First-principles data

non-polar orthorhombic (Pbcn) HfO2 with Ce on 6.25% of the cation sites, clamped to the polar phase's (111) plane at +3% biaxial strain, in its own lowest orientation, one quasi-random Hf30Ce2O64 cell by DFT-PBEsol (remark: not checked against measurements) → energy relative to the polar Pca21 film 27.4 meV per formula unit
antipolar orthorhombic (Pbca) Hf0.5Zr0.5O2 with Mg on 3.12% of the cation sites and compensating vacancies on 1.56% of the O sites, clamped to the polar phase's (111) plane at +1% biaxial strain, in its own lowest orientation, one quasi-random Zr16Hf15MgO63 cell by DFT (LDA) (remark: not checked against measurements) → energy relative to the polar Pca21 film -7.3 meV per formula unit
antipolar Pbca-Hf0.5Zr0.5O2 with 3.12% of the host cations replaced by calcium and 1.56% of the oxygen sites left vacant to compensate, epitaxial constraint: polar phase (001), biaxial strain -3%, orientation of lowest energy for this phase, 1 SQS, Zr16Hf15CaO63 by DFT-PBEsol (remark: not checked against measurements) → energy relative to the polar Pca21 film -82.1 meV per formula unit
tetragonal (P42/nmc) ZrO2 with Ge on 6.25% of the cation sites, clamped to the polar phase's (111) plane at +2% biaxial strain, in its own lowest orientation, one quasi-random Zr30Ge2O64 cell by r2SCAN+rVV10 (remark: this method missed its lab check; the polar phase is strongly distorted; the tetragonal cell is distorted, and is tetragonal only on average) → energy relative to the polar Pca21 film -19.6 meV per formula unit
antipolar Pbca-Hf0.5Zr0.5O2 with 6.25% of the host cations replaced by gadolinium and 1.56% of the oxygen sites left vacant to compensate, epitaxial constraint: polar phase (001), biaxial strain +3%, orientation of lowest energy for this phase, 1 SQS, Hf15Zr15Gd2O63 by HSE06 on r2SCAN+rVV10 geometries (remark: not checked against measurements) → energy relative to the polar Pca21 film -10.8 meV per formula unit
tetragonal (P42/nmc) Hf0.5Zr0.5O2, clamped to the polar phase's (001) plane at +1% biaxial strain, in its own lowest orientation, one quasi-random Hf16Zr16O64 cell by DFT-r2SCAN (remark: the same calculation in r2SCAN+rVV10 missed its lab check) → energy relative to the polar Pca21 film 60.7 meV per formula unit
nonpolar orthorhombic Pbcn polymorph of HfO2 at an Si cation fraction of 6.25%, epitaxial constraint: polar phase (001), biaxial strain -1%, orientation of lowest energy for this phase, 1 SQS, Hf30Si2O64 by HSE06 on r2SCAN+rVV10 geometries (remark: not checked against measurements) → energy relative to the polar Pca21 film -27.9 meV per formula unit
antipolar Pbca-ZrO2 with 6.25% of the host cations replaced by gadolinium and 1.56% of the oxygen sites left vacant to compensate, epitaxial constraint: polar phase (111), biaxial strain -1%, orientation of lowest energy for this phase, 1 SQS, Zr30Gd2O63 by DFT-PBEsol (remark: not checked against measurements) → energy relative to the polar Pca21 film -4.9 meV per formula unit
m-HfO2 (P21/c), lattice-matched to the polar phase's (011) plane under +1% biaxial strain, in its own preferred orientation by energy by r2SCAN+rVV10 (remark: not checked against measurements) → energy relative to the polar Pca21 film 76.8 meV per formula unit
Y,Ta-codoped polar orthorhombic ZrO2 (Pca2₁) with 6.25% Y and 6.25% Ta on the cation sites, epitaxial constraint: polar phase (001), biaxial strain -2%, orientation of lowest energy for this phase, 1 SQS, Zr28Y2Ta2O64 by DFT-PBEsol (remark: not checked against measurements) → energy relative to the polar Pca21 film -21.9 meV per formula unit
antipolar orthorhombic (Pbca) ZrO2 with Sr on 3.12% of the cation sites and compensating vacancies on 1.56% of the O sites, clamped to the polar phase's (001) plane at -2% biaxial strain, in its own lowest orientation, one quasi-random Zr31SrO63 cell by r2SCAN+rVV10 (remark: not checked against measurements) → energy relative to the polar Pca21 film -43.0 meV per formula unit
antipolar Pbca-ZrO2 with 3.12% of the host cations replaced by calcium and 1.56% of the oxygen sites left vacant to compensate, epitaxial constraint: polar phase (111), biaxial strain +3%, orientation of lowest energy for this phase, 1 SQS, Zr31CaO63 by DFT-r2SCAN (remark: not checked against measurements) → energy relative to the polar Pca21 film 11.6 meV per formula unit